ordered Mg$_{0.25}$Zn$_{0.75}$Se in P-43m, #215, Ru$_{\mathrm{Mg}}$ defect, chemically ordered alloy; DFT-r2SCAN; QTAIM charge of the Ru atom with the defect in the +2 charge state: 0.60 e; QTAIM charge of the Ru atom with the defect in the +1 charge state: 0.56 e; QTAIM charge of the Ru atom with the defect in the -1 charge state: 0.36 e